{"compound": "tetragonal Ag2CdZrS4", "space_group": "I-42m", "method": "DD-r²SCANH", "theoretical band gap [eV]": 2.68}
{"compound": "ZrCu2Ga2", "space_group": "I4/mmm", "method": "MACE-MPA-0 (machine-learned potential)", "elastic modulus C44 [GPa]": 56.45, "VRH Poisson's ratio": 0.366, "longitudinal wave speed cL in a polycrystal [km/s]": 4.668, "polycrystalline transverse sound velocity [km/s]": 2.146, "Debye temperature (elastic) [K]": 287.0}
{"compound": "hexagonal PdAg", "space_group": "P-6m2", "method": "DFT-HSE06", "density of states within about 0.2 eV of the Fermi energy [states/eV per atom]": 0.345, "average band velocity magnitude at EF [10⁵ m/s]": 8.110}
{"compound": "tetragonal BaMnFeP2", "space_group": "I-4m2", "method": "r²SCAN+rVV10", "remark": "doubtful: the cells may be in different spin or electronic states, so their differences needn't come from the stated change", "net magnetic moment μ [μ_B/atom]": 1.04}